Computed values

YIn2AlN4 (space group I-4m2), on the lattice of YSc2AlN4
functional: PBE
average distance from each atom to its closest neighbor: 2.140 Å
avg. NN distance at the In site (6 neighbors): 2.317 Å

PtSSe, free-standing 2D crystal, -1.5% equibiaxial in-plane strain
functional: r2SCAN
average distance from each atom to its closest neighbor: 2.417 Å
thickness d from the bottommost to the topmost atom: 2.717 Å
shortest bond length from Se to its first coordination sphere: 2.487 Å
longest Se bond length in the first coordination shell: 2.497 Å